With DD-PBE0, we obtain for hydrogen interstitial (H_i) in amorphous In-Sn oxide with In:Sn = 1:1 (remark: a learned potential made the glass; not checked against measurements; in r2SCAN it would probably ionise first at some sites; a larger cell would probably lower r2SCAN's barrier at some sites) a standard deviation of the easiest single hop's barrier height over sites, for H hopping from metal to metal in charge state -1 of 0.33 eV.